Crystal	Symmetry	System	Functional	Remark	Result
CH3CH(CH3)O* decomposition to CH3C(CH3)O* + H* on Al3Ti(110)	-	-	non-spin-polarized r²SCAN+rVV10//rev-vdW-DF2 in VASP	the same calculation in rev-vdW-DF2 missed its lab check; these minima needn't be the lowest	forward reaction barrier relative to the local minimum directly before the TS 1.721 eV; barrier of the reverse reaction from the nearest minimum on the product side of the transition state 0.456 eV
InGaZnO4	P2/m	Ag on the Ga site, Ga and Zn ordered in rows, charge +1, spin 1/2, about Cs symmetry, nucleus: In with 6 O at 2.13 to 2.23 Å, 4.86 Å from the atom with the most spin, mean of 2 alike	DD-PBE0 on HSE06 geometries	-	spin-up minus spin-down electron count in the atom's Voronoi cell 0.000 electrons
zinc-blende SiC	-	Mo on the Si site, lowest-energy configuration for each charge state	hybrid DFT (HSE06)	not checked against measurements	ΔV_rel (q = +1, EF = EV) 5.8 Å^3; relaxation volume for q = +1, EF at the CBM 5.4 Å^3; minimum dE_f/dε over defect orientations for biaxial tensile strain in the (001) plane, q = +1, EF at the VBM -130 meV/%; largest (most positive) strain derivative of the formation energy among defect orientations, (001) biaxial tension, charge state +1, Fermi level at the valence band maximum -77 meV/%; lowest slope of formation energy vs. tensile strain among defect orientations, uniaxial stress along [110], charge +1, Fermi level at the valence band maximum -69 meV/%; maximum strain derivative of the defect formation energy over orientations, uniaxial tension along [110], charge state +1, Fermi level at the VBM -41 meV/%
amorphous Si3N4 surface terminated with 4.3 NH2 and 4.3 NH per nm²	-	etch step (*N)2SiF2 + HF(g) → (*N)SiF3 + *NH (HF breaking the Si-N back bond, with a neighbouring group of the surface as the proton's relay; once the site has reacted with 1 HF; the site also has a dative bond to *NH), at the Si that starts bonded to F at 1.64, F at 1.68, N at 1.86, N at 1.96 and N at 1.97 Å, whose 1.86 Å bond breaks, 1.16 nm² cell	transition-state theory on rev-vdW-DF2//r²SCAN+rVV10	r2SCAN+rVV10 missed its lab check on barriers; its edge-sharing tetrahedra may be unusually reactive; one patch of a glass that a learned potential made; one site of one small amorphous model; the surface is metastable, as it has a lower form	common logarithm of the rate in s⁻¹ per empty site for crossing the barrier from the gas at 1 Torr and 250 °C -1.3; common logarithm of the rate in s⁻¹ per empty site for crossing the barrier from the gas at 1 Torr and 600 °C 0.3; common logarithm of the rate coefficient in s⁻¹ for crossing the barrier from the adsorbed state at 25 °C -9.7; common logarithm of the rate coefficient in s⁻¹ for crossing the barrier from the adsorbed state at 250 °C -0.1; common logarithm of the rate coefficient in s⁻¹ for crossing the barrier from the adsorbed state at 600 °C 5.0
(0001) surface of GaN, hydrogen-terminated away from the reaction site	-	reaction H2(g) + CH3* → H* + CH4(g) (exchange with a surface group; the molecule's H atom bonds to the surface group's C atom, and the rest of the molecule stays on the surface) at a surface Ga atom, 75% H coverage of the top-layer atoms, H bonded to a neighbouring Ga, lateral cell area 1.05 nm²	rev-vdW-DF2//r²SCAN+rVV10	not checked against measurements	barrier height referenced to the adsorbed state 0.90 eV; ΔETS with reactants at infinite separation as reference 0.73 eV; reverse activation energy from the adsorbed products 1.13 eV; overall reaction barrier, maximum energy rise from any state to a subsequent state, including product desorption 0.90 eV
the reaction CH2CCCHCHCH* → CH2CCCHCHC* + H* on Rh(211)	-	-	harmonic transition-state theory on r²SCAN+rVV10//rev-vdW-DF2	the same calculation in rev-vdW-DF2 missed its lab check on barriers; the slab's lower magnetic state isn't used	decadic logarithm of the forward rate coefficient in s⁻¹ at 200 °C 9.1; decadic logarithm of the forward rate coefficient in s⁻¹ at 300 °C 9.9; decadic logarithm of the forward rate coefficient in s⁻¹ at 400 °C 10.4; common logarithm of the rate constant of the back reaction in s⁻¹ per site, at 300 °C and unit coverages 5.5
gaseous SbCl2(SMe)	-	name: dichloro(methanethiolato)antimony	ωB97M-V without VV10//ωB97X-D3(BJ)	not checked against measurements	isotropic static electronic polarizability 15.3 Å^3
cubic BAs	F-43m	C on the B site, charge-neutral, 1 unpaired spin	DFT (PBEsol)	rough, as its electronic state depends on the k-points; sensitive to a small gap between the defect's levels	C self-force constant along the softest principal axis 14.0 eV/Å²; intermediate principal value of the onsite force-constant tensor Φii of the carbon atom 14.0 eV/Å²; largest eigenvalue of the on-site force-constant matrix of C 14.1 eV/Å²